Simulation summary

a Si dangling bond back-bonded to three O atoms near the interface of SiO2 on Si0.75Ge0.25(001) strained to Si (3.6 Å into the amorphous SiO2 from interface 2, total charge 0, reaction: Si• + H2O → Si-OH + H) was studied in r2SCAN (remark: one path at one site in one model; the bonds that change differ from those named; the released atom ends up bonded, not free; not checked against measurements), where its relative energy of the final state (zero: separated neutral dangling bond and H2O gas molecule) equals -1.86 eV.